Relaxed structures from a DFT study of C on Sb's site at the Sb core of the 30° Shockley partial in AlSb (F-43m)

They can include metastable forms and reference structures, such as a clean host or a free molecule. Learned potentials proposed many of the starting structures, and made any amorphous part.

The defect in the dipole's cell (Al288CSb287, charge +1), relaxed in r2SCAN:
576
Lattice="23.3494 -21.4254 1.0394 22.1577 21.4254 -0.9375 0 0 17.4789" pbc="T T T"
Sb 13.613 10.245 -0.401
Al 16.151 11.125 -0.266
Al 31.293 11.156 -0.337
Sb 18.716 6.673 -0.215
Sb 26.306 6.673 -0.182
Al 21.245 7.556 -0.182
Al 28.821 7.563 -0.241
Sb 21.224 10.233 -0.198
Sb 28.79 10.237 -0.249
Al 23.75 11.121 -0.195
Sb 16.184 13.81 -0.239
Sb 23.757 13.797 -0.158
Al 18.722 14.695 -0.166
Al 26.276 14.692 -0.194
Al 18.775 3.999 -0.143
Al 26.378 3.998 -0.119
Sb 18.799 17.377 -0.07
Sb 26.292 17.361 -0.104
Al 21.339 18.282 -0.051
Al 23.984 0.43 0.039
Sb 14.051 -0.518 0.083
Al 14.132 -3.178 0.313
Al 29.27 -3.121 0.255
Sb 31.912 -7.566 0.424
Sb 11.675 -4.166 0.427
Sb 34.464 -3.913 0.417
Al 11.663 -6.801 0.46
Al 34.444 -6.62 0.525
Sb 9.135 -7.615 0.634
Al 6.63 -3.141 0.755
Sb 6.774 -0.462 0.786
Al 37.025 -3.069 0.907
Al 4.323 0.478 0.98
Sb 44.921 -0.462 1.155
Al 42.417 0.448 1.233
Sb 4.644 3.131 1.308
Sb 37.201 -0.408 1.376
Al 7.239 3.938 1.359
Sb 10.438 -0.648 1.537
Sb 7.259 6.636 1.484
Al 37.579 4.088 1.614
Sb 37.618 6.751 1.659
Al 9.793 7.539 1.707
Sb 12.445 3.074 1.826
Sb 35.074 3.255 1.812
Al 32.585 7.63 1.804
Sb 32.565 10.291 1.825
Al 12.344 11.163 1.761
Sb 14.91 6.68 1.869
Sb 30.092 6.684 1.935
Sb 17.429 10.245 1.932
Al 27.53 11.124 1.944
Al 14.96 4.001 1.959
Al 30.157 4.007 2.005
Sb 22.517 6.669 2.013
Al 17.442 7.565 1.959
Al 25.039 7.557 2.003
Sb 25.011 10.233 1.988
Al 19.96 11.128 1.985
Sb 19.981 13.809 2.023
Sb 27.527 13.796 1.975
Al 22.51 14.699 2.036
Sb 32.742 -0.455 2.121
Sb 20.058 3.11 2.066
Sb 27.649 3.108 2.07
Al 22.583 3.993 2.08
Sb 22.567 17.379 2.134
Al 25.093 18.285 2.103
Sb 25.291 -0.46 2.219
Al 12.783 0.428 2.186
Al 20.191 0.438 2.232
Al 27.805 0.433 2.182
Al 22.934 -17.393 2.349
Sb 17.672 -0.451 2.262
Sb 20.41 -18.296 2.393
Sb 22.999 -14.716 2.443
Al 25.532 -13.831 2.45
Sb 22.922 -4.014 2.375
Al 17.864 -3.122 2.401
Al 25.447 -3.133 2.381
Al 17.974 -13.8 2.507
Sb 25.552 -11.152 2.485
Sb 17.976 -11.13 2.535
Al 28.088 -10.272 2.532
Al 20.495 -10.247 2.486
Sb 20.468 -7.573 2.467
Sb 28.075 -7.59 2.503
Al 22.99 -6.69 2.451
Sb 15.371 -4.036 2.507
Sb 30.564 -4.014 2.482
Al 10.396 -3.196 2.529
Al 33.091 -3.08 2.535
Al 15.415 -6.704 2.55
Al 30.607 -6.694 2.584
Al 35.057 0.717 2.629
Sb 33.166 -11.187 2.694
Al 12.924 -10.247 2.663
Sb 12.898 -7.577 2.68
Sb 35.716 -7.561 2.74
Al 7.88 -6.731 2.83
Sb 7.898 -4.069 2.881
Al 8.218 0.424 2.851
Al 38.264 -6.706 2.975
Sb 38.328 -4.022 3.07
Al 40.89 -3.144 3.16
Sb 3.14 -0.459 3.19
Al 0.637 0.453 3.28
Sb 41.16 -0.472 3.398
Al 38.659 0.406 3.515
Sb 8.534 3.038 3.553
Sb 38.805 3.109 3.754
Al 11.094 3.899 3.949
Sb 11.079 6.606 3.92
Al 36.362 7.631 3.86
Al 33.869 4.183 4.006
Sb 33.827 6.822 3.996
Al 13.609 7.548 4.031
Sb 13.612 10.246 3.972
Al 31.306 11.151 4.031
Al 28.828 7.571 4.125
Sb 28.794 10.244 4.119
Al 16.149 11.134 4.106
Sb 16.175 13.821 4.136
Sb 16.246 3.112 4.183
Sb 31.424 3.107 4.178
Al 18.779 3.995 4.237
Al 26.378 3.996 4.249
Sb 18.718 6.673 4.159
Sb 26.313 6.672 4.185
Al 21.247 7.558 4.192
Sb 21.228 10.237 4.172
Al 23.753 11.126 4.176
Sb 23.77 13.807 4.211
Al 18.714 14.699 4.209
Al 26.292 14.702 4.176
Al 31.518 0.41 4.33
Sb 23.864 3.106 4.275
Sb 18.778 17.38 4.314
Sb 26.355 17.382 4.257
Al 21.315 18.282 4.327
Sb 21.506 -0.454 4.407
Sb 29.014 -0.462 4.413
Al 16.352 0.443 4.424
Al 24.017 0.433 4.393
Sb 24.186 -18.293 4.528
Al 26.729 -17.397 4.536
Sb 13.811 -0.469 4.533
Al 19.151 -17.395 4.591
Sb 26.795 -14.72 4.637
Al 21.737 -13.822 4.634
Sb 24.258 -7.58 4.646
Sb 19.139 -4.014 4.585
Sb 26.726 -4.025 4.591
Al 21.651 -3.126 4.552
Al 29.254 -3.127 4.633
Sb 19.216 -14.715 4.678
Al 29.342 -13.853 4.695
Sb 29.369 -11.163 4.725
Sb 21.752 -11.143 4.67
Al 24.279 -10.259 4.665
Al 16.717 -10.25 4.732
Sb 16.69 -7.582 4.722
Al 19.202 -6.688 4.653
Al 26.79 -6.703 4.673
Al 14.078 -3.134 4.667
Sb 14.203 -11.135 4.819
Sb 31.919 -7.561 4.793
Sb 11.552 -3.942 4.841
Sb 34.486 -3.909 4.782
Al 31.905 -10.259 4.853
Al 11.608 -6.646 4.852
Al 34.453 -6.618 4.891
Sb 9.125 -7.607 5.001
Al 6.727 -3.146 5.114
Sb 7.043 -0.469 5.163
Al 35.117 0.717 5.246
Al 37.069 -3.101 5.258
Al 4.502 0.443 5.34
Sb 44.85 -0.46 5.543
Al 42.346 0.45 5.635
Sb 37.439 -0.473 5.726
Sb 4.66 3.117 5.668
Al 7.222 3.98 5.727
Sb 7.261 6.667 5.847
Al 37.604 4.097 5.954
Sb 37.623 6.762 6.032
Sb 35.117 3.237 6.138
Al 9.804 7.538 6.069
Al 12.345 11.169 6.132
Sb 12.402 3.049 6.234
Sb 14.896 6.663 6.246
Al 32.577 7.636 6.207
Sb 32.562 10.294 6.21
Al 14.942 3.978 6.341
Al 30.144 4.01 6.344
Sb 30.084 6.686 6.306
Al 17.433 7.556 6.33
Sb 17.425 10.238 6.3
Al 27.527 11.113 6.316
Sb 20.07 3.113 6.439
Sb 27.637 3.107 6.441
Sb 22.521 6.67 6.383
Al 25.043 7.554 6.37
Sb 25.009 10.229 6.358
Al 19.958 11.123 6.354
Sb 19.983 13.804 6.389
Sb 27.516 13.784 6.353
Al 22.512 14.698 6.403
Sb 32.959 -0.394 6.474
Al 22.591 3.995 6.452
Sb 22.58 17.377 6.49
Al 25.107 18.287 6.457
Sb 17.722 -0.452 6.581
Sb 25.25 -0.464 6.612
Al 20.228 0.44 6.572
Al 27.756 0.431 6.583
Al 22.922 -17.391 6.72
Sb 20.396 -18.295 6.765
Sb 22.997 -14.715 6.812
Al 25.528 -13.822 6.819
Sb 20.46 -7.569 6.847
Al 22.984 -6.691 6.826
Sb 15.358 -4.027 6.838
Sb 22.914 -4.015 6.755
Sb 30.59 -3.993 6.846
Al 17.86 -3.123 6.755
Al 25.438 -3.136 6.758
Al 12.661 0.429 6.811
Al 17.979 -13.796 6.877
Sb 17.974 -11.125 6.915
Sb 25.554 -11.143 6.852
Al 28.093 -10.266 6.9
Al 20.494 -10.244 6.861
Sb 28.086 -7.582 6.87
Al 15.414 -6.699 6.904
Al 33.123 -3.046 6.891
Al 12.926 -10.263 7.005
Sb 12.904 -7.599 6.989
Al 30.621 -6.678 6.952
Sb 33.171 -11.188 7.06
Sb 35.714 -7.556 7.114
Al 7.869 -6.757 7.212
Al 10.377 -3.269 7.183
Sb 7.866 -4.099 7.3
Al 38.26 -6.7 7.359
Sb 38.313 -4.015 7.469
Al 40.873 -3.132 7.547
Sb 3.16 -0.454 7.503
Al 8.011 0.482 7.518
Al 0.658 0.456 7.604
Sb 10.372 -0.659 7.798
Sb 41.082 -0.454 7.823
Sb 8.472 3.106 7.949
Al 38.567 0.475 7.972
Sb 38.791 3.154 8.135
Al 36.355 7.647 8.234
Al 11.062 3.914 8.35
Sb 11.066 6.616 8.297
Sb 13.611 10.246 8.342
Al 33.869 4.065 8.351
Sb 33.851 6.738 8.358
Al 13.602 7.549 8.405
Al 31.291 11.149 8.406
Sb 31.391 3.136 8.537
Sb 18.722 6.682 8.529
Al 28.819 7.558 8.5
Sb 21.226 10.238 8.544
Sb 28.787 10.23 8.492
Al 16.152 11.127 8.476
Al 23.751 11.123 8.547
Sb 16.186 13.813 8.504
Al 31.603 0.471 8.617
Sb 16.264 3.111 8.556
Al 18.785 4.007 8.606
Al 26.375 3.994 8.624
Sb 26.303 6.668 8.559
Al 21.25 7.561 8.562
Sb 23.757 13.801 8.584
Al 18.725 14.698 8.576
Al 26.276 14.691 8.55
Sb 26.309 17.366 8.635
Sb 29.092 -0.452 8.745
Sb 23.858 3.103 8.652
Sb 18.805 17.379 8.672
Al 21.348 18.284 8.695
Sb 21.451 -0.451 8.806
Al 23.972 0.428 8.783
Al 16.554 0.451 8.794
Sb 24.189 -18.292 8.889
Al 26.729 -17.396 8.895
Al 21.628 -3.124 8.926
Sb 14.099 -0.48 8.899
Al 19.154 -17.392 8.971
Sb 19.22 -14.713 9.05
Sb 26.796 -14.719 8.998
Al 21.742 -13.823 9.007
Sb 21.759 -11.144 9.038
Al 24.286 -10.259 9.037
Sb 24.267 -7.581 9.014
Al 19.181 -6.681 9.028
Al 26.799 -6.702 9.042
Sb 19.11 -4.004 8.962
Sb 26.74 -4.022 8.957
Al 14.132 -3.161 9.046
Al 29.269 -3.121 8.994
Al 29.341 -13.848 9.069
Sb 29.368 -11.16 9.096
Al 16.699 -10.239 9.105
Sb 16.662 -7.565 9.101
Sb 14.174 -11.102 9.207
Al 31.906 -10.268 9.223
Sb 31.915 -7.568 9.164
Al 11.683 -6.846 9.241
Sb 34.466 -3.913 9.157
Al 34.446 -6.62 9.266
Sb 11.701 -4.221 9.254
Sb 9.135 -7.624 9.374
Al 6.657 -3.149 9.504
Al 37.026 -3.069 9.647
Sb 6.716 -0.458 9.646
Al 4.27 0.478 9.772
Sb 44.944 -0.461 9.909
Al 42.434 0.445 9.977
Sb 37.205 -0.408 10.113
Sb 4.618 3.136 10.05
Al 7.186 4.002 10.129
Sb 7.244 6.681 10.237
Al 37.581 4.088 10.351
Sb 37.619 6.752 10.396
Al 9.797 7.527 10.456
Al 32.584 7.636 10.547
Al 12.344 11.16 10.506
Sb 12.425 3.054 10.598
Sb 35.076 3.256 10.551
Sb 14.902 6.674 10.613
Sb 32.563 10.298 10.573
Sb 10.438 -0.667 10.711
Al 14.944 3.993 10.704
Al 30.157 4.009 10.745
Sb 30.092 6.686 10.678
Al 17.435 7.561 10.701
Al 25.037 7.555 10.745
Sb 17.426 10.242 10.674
Sb 25.009 10.231 10.73
Al 19.959 11.127 10.727
Al 27.528 11.12 10.686
Sb 27.524 13.791 10.718
Sb 20.053 3.109 10.817
Sb 27.65 3.108 10.811
Al 22.579 3.992 10.826
Sb 22.515 6.668 10.757
Sb 19.984 13.809 10.765
Al 22.514 14.7 10.782
Sb 32.743 -0.455 10.858
Al 27.805 0.434 10.92
Sb 22.582 17.38 10.877
Al 25.113 18.287 10.854
Sb 25.291 -0.461 10.957
Al 20.186 0.438 10.999
Sb 20.416 -18.298 11.133
Al 22.939 -17.395 11.093
Sb 22.921 -4.015 11.114
Al 25.446 -3.134 11.12
Sb 17.665 -0.444 11.069
Al 12.82 0.425 11.057
Sb 23.004 -14.719 11.183
Al 17.975 -13.799 11.245
Al 25.537 -13.834 11.195
Sb 25.554 -11.155 11.225
Al 20.495 -10.247 11.223
Sb 20.466 -7.572 11.204
Sb 28.077 -7.596 11.244
Al 22.989 -6.691 11.189
Sb 30.564 -4.016 11.22
Al 17.848 -3.115 11.152
Sb 17.975 -11.128 11.274
Al 28.091 -10.279 11.278
Al 15.399 -6.682 11.3
Al 30.608 -6.695 11.323
Sb 15.344 -4.009 11.263
Al 33.091 -3.08 11.273
Sb 33.169 -11.195 11.436
Al 12.92 -10.232 11.431
Al 10.421 -3.262 11.396
Al 35.058 0.716 11.363
Sb 12.886 -7.56 11.489
Sb 35.716 -7.564 11.482
Al 7.877 -6.743 11.574
Sb 7.9 -4.087 11.637
Al 38.264 -6.708 11.717
Al 8.178 0.434 11.734
Sb 38.329 -4.024 11.809
Al 40.89 -3.146 11.9
Sb 3.16 -0.46 12.002
Sb 41.163 -0.474 12.136
Al 0.651 0.45 12.052
Al 38.662 0.404 12.252
Sb 8.497 3.063 12.291
Sb 38.808 3.106 12.49
Al 36.364 7.625 12.601
Al 11.067 3.858 12.739
Al 33.871 4.182 12.745
Sb 11.07 6.577 12.672
Sb 33.828 6.822 12.736
Sb 13.607 10.23 12.715
Al 13.594 7.528 12.78
Al 16.142 11.123 12.849
Al 31.309 11.172 12.778
Sb 16.213 3.091 12.932
Sb 31.426 3.107 12.917
Sb 18.706 6.662 12.901
Sb 26.317 6.677 12.926
Al 21.238 7.553 12.934
Al 28.831 7.58 12.867
Sb 21.226 10.233 12.914
Sb 28.8 10.255 12.862
Al 23.753 11.127 12.919
Sb 16.171 13.813 12.877
Al 26.302 14.708 12.922
Sb 23.868 3.108 13.015
Al 18.753 3.983 12.983
Al 26.381 4 12.989
Sb 23.777 13.807 12.955
Al 18.711 14.693 12.95
Sb 26.38 17.385 13.005
Al 24.027 0.435 13.134
Al 31.52 0.409 13.068
Sb 18.777 17.375 13.053
Al 21.315 18.278 13.066
Sb 21.521 -0.455 13.154
Sb 29.016 -0.463 13.15
Al 16.268 0.423 13.227
Sb 24.189 -18.294 13.277
Al 19.153 -17.397 13.33
Al 26.732 -17.401 13.297
Sb 19.138 -4.016 13.325
Sb 26.728 -4.027 13.328
Al 21.65 -3.128 13.292
Sb 19.219 -14.717 13.415
Sb 26.796 -14.723 13.386
Al 21.74 -13.823 13.373
Sb 21.754 -11.144 13.407
Al 24.282 -10.261 13.405
Sb 24.259 -7.582 13.383
Al 19.203 -6.689 13.392
Al 26.791 -6.705 13.412
Al 14.032 -3.09 13.421
Al 29.256 -3.127 13.371
Al 29.345 -13.86 13.471
Sb 29.369 -11.168 13.479
Al 16.718 -10.245 13.47
Sb 16.69 -7.577 13.459
Sb 31.918 -7.563 13.532
Sb 34.485 -3.91 13.52
Sb 13.697 -0.437 13.468
Sb 14.209 -11.143 13.566
Al 31.904 -10.261 13.593
Al 34.452 -6.619 13.631
Al 11.589 -6.554 13.66
Sb 9.131 -7.583 13.755
Sb 11.5 -3.832 13.771
Al 6.758 -3.139 13.881
Al 37.067 -3.102 13.996
Sb 7.156 -0.485 14.049
Al 35.116 0.715 13.981
Al 4.588 0.428 14.149
Sb 44.837 -0.464 14.291
Al 42.337 0.451 14.377
Sb 4.679 3.108 14.422
Sb 37.437 -0.475 14.461
Al 7.256 3.922 14.529
Sb 7.272 6.625 14.615
Al 37.606 4.089 14.691
Sb 37.628 6.751 14.768
Al 9.801 7.538 14.81
Sb 35.117 3.233 14.876
Al 32.579 7.638 14.947
Sb 32.563 10.296 14.95
Al 12.342 11.166 14.871
Sb 12.29 2.852 15.019
Sb 14.854 6.585 14.986
Sb 30.086 6.689 15.046
Sb 17.408 10.206 15.039
Al 14.84 3.871 15.084
Al 30.147 4.012 15.083
Sb 22.527 6.677 15.121
Al 17.395 7.513 15.068
Al 25.049 7.568 15.109
Sb 25.026 10.248 15.097
Al 19.943 11.105 15.093
Al 27.546 11.151 15.056
Sb 19.976 13.79 15.128
Sb 27.561 13.832 15.095
Al 22.506 14.689 15.141
Sb 32.959 -0.395 15.213
Sb 20.07 3.113 15.174
Sb 27.641 3.108 15.18
Al 22.592 4 15.189
Sb 22.575 17.369 15.227
Al 25.103 18.279 15.192
Sb 17.733 -0.46 15.316
Al 20.233 0.441 15.309
Al 27.764 0.433 15.322
Sb 25.261 -0.464 15.351
Sb 20.395 -18.295 15.507
Al 22.922 -17.391 15.464
Sb 22.919 -4.018 15.491
Al 17.855 -3.131 15.495
Al 25.442 -3.136 15.495
Sb 22.995 -14.714 15.553
Al 17.981 -13.798 15.613
Al 25.527 -13.823 15.565
Sb 17.978 -11.128 15.648
Sb 25.554 -11.144 15.594
Al 28.092 -10.265 15.646
Al 20.497 -10.247 15.597
Sb 20.466 -7.573 15.582
Sb 28.085 -7.581 15.611
Al 15.418 -6.692 15.642
Al 22.988 -6.693 15.563
Sb 15.353 -4.025 15.569
Sb 30.589 -3.993 15.585
Al 33.122 -3.047 15.63
Al 12.928 -10.264 15.744
Sb 12.912 -7.601 15.729
Al 30.62 -6.678 15.691
Sb 33.168 -11.189 15.799
Al 12.077 0.158 15.846
Sb 35.711 -7.559 15.853
Al 7.918 -6.663 15.962
Al 38.257 -6.702 16.098
Sb 7.965 -3.987 16.073
Al 10.351 -2.685 16.122
Sb 38.309 -4.016 16.207
Sb 3.147 -0.462 16.24
Al 40.868 -3.134 16.283
Al 8.6 0.186 16.345
Al 0.651 0.459 16.342
C 10.375 -0.71 16.629
Sb 41.068 -0.455 16.56
Al 38.556 0.475 16.711
Sb 8.553 2.942 16.704
Sb 38.788 3.152 16.876
Sb 11.072 6.637 17.035
Al 36.359 7.633 16.968
Al 11.049 3.946 17.075
Al 33.869 4.061 17.089
Sb 33.852 6.733 17.095
Al 13.605 7.548 17.138
Sb 16.25 3.102 17.282
Sb 31.391 3.135 17.276
Al 31.605 0.47 17.357
Sb 23.862 3.105 17.387
Sb 21.467 -0.453 17.534
Sb 29.094 -0.452 17.486
Al 16.502 0.446 17.482
Sb 24.193 -18.291 17.631
Al 26.739 -17.403 17.639
Al 19.15 -17.391 17.709
Sb 26.797 -14.724 17.74
Al 21.738 -13.821 17.746
Sb 19.121 -4.012 17.693
Sb 26.74 -4.019 17.696
Al 21.636 -3.126 17.661
Sb 19.217 -14.713 17.789
Al 29.347 -13.86 17.815
Sb 29.368 -11.169 17.839
Sb 21.758 -11.143 17.778
Al 24.284 -10.258 17.776
Al 16.705 -10.246 17.839
Sb 16.674 -7.575 17.829
Sb 24.267 -7.579 17.754
Al 19.19 -6.687 17.765
Al 26.797 -6.698 17.781
Sb 14.184 -11.119 17.933
Al 31.903 -10.265 17.96
